At the r2SCAN+SOC level, CrMnAl2 (P4mm) shows an orbital moment per Cr atom (M ∥ c) of -0.005 μ_B, an orbital moment per Mn atom (M ∥ c) of 0.016 μ_B, a Cr orbital magnetic moment (spin quantization axis along a) of -0.001 μ_B and a Mn orbital magnetic moment (spin quantization axis along a) of 0.014 μ_B.
According to r2SCAN+SOC, FeNi2Pt9 (P4/mmm) has an orbital moment per Fe atom (M ∥ c) of 0.093 μ_B, an orbital moment per Ni atom (M ∥ c) of 0.006 μ_B, a Fe orbital magnetic moment (spin quantization axis along a) of 0.077 μ_B and a Ni orbital magnetic moment (spin quantization axis along a) of -0.005 μ_B.